{"compound": "ordered Si0.5Ge0.5", "space_group": "Cm", "system": "+2% biaxial strain in the (001) plane", "method": "DFT-PBE", "remark": "doubtful: the gap is so narrow that the bands may be inverted", "me* [m_0]": 0.14}